According to SevenNet-0 (machine-learned potential), cubic Co3Ge (space group Pm-3m, cubic) (remark: without LO-TO splitting) has a top optical phonon of 231 cm⁻¹.
At the PBEsol+DMFT level, trigonal RbMoTeO6 (space group P312, trigonal) (-0.5% strain applied along the [0001] axis) shows a largest lasting moment of a d shell in the paramagnet of 0.374 μB, a largest instantaneous moment of a d shell of 1.594 μB and a mass enhancement of the quasiparticles of 1.583.
According to r2SCAN, tetragonal bismuth oxytelluride (Bi2O2Te) (space group I4/mmm, tetragonal) ((001) in-plane biaxial strain of +0.8%) has a strain normal to the (001) plane of -0.671 %.
At the SevenNet-l3i5 (machine-learned potential) level, trigonal InSnSb (space group P3m1, trigonal) shows an elastic constant C44 of 16.12 GPa, a Poisson's ratio (Hill average) of 0.339, a longitudinal speed of sound in a polycrystal of 2.614 km/s, a transverse speed of sound in a polycrystal of 1.289 km/s and an elastic Debye temperature of 137.3 K.